Simulation summary

DFT (r2SCAN) predicts that Ta₄Nb₃Co₆ (space group R3̄m, #166) has a net magnetic moment μ of 0.00 μB per atom. DFT (r2SCAN) predicts that MnCo₇Pd₂₄ (space group Pm3̄m, #221) has a net magnetic moment μ of 0.85 μB per atom. DFT (r2SCAN) gives MgCuAs (space group P4/nmm, #129) a net magnetic moment μ of 0.00 μB per atom. r²SCAN+rVV10 gives Sr₉In₄H (space group I4/m, #87) a net magnetic moment μ of 0.00 μB per atom. DFT (r2SCAN) gives AgZnGaS3 (space group Cm) a net magnetic moment μ of 0.00 μB per atom. r²SCAN+U gives BiCo₈O₄(PO₄)₃F₄ (space group P1, #1) a net magnetic moment μ of 0.00 μB per atom. r²SCAN+rVV10 predicts that AcZnGa₃ (space group I4mm, #107) has a net magnetic moment μ of 0.00 μB per atom. hybrid DFT (HSE06) predicts that Ti₃SnO₈ (space group Immm, #71) has a net magnetic moment μ of 0.00 μB per atom.